Task: estimate the LDA+U result for Cd_Ti in LiNbO3-type MgTiO3 (R3c) (substitution level 1/8).
Answer: total magnetic moment per cell 2 Bohr magnetons and largest on-site spin moment 0.280 Bohr magnetons